Simulation summary

Mg4PdAu3Al2 (C2) / DFT-r2SCAN (remark: doubtful) / mixing energy relative to Mg$_2$Pd$_2$Al and Mg$_2$Au$_2$Al in the Immm structure -10.49 meV per atom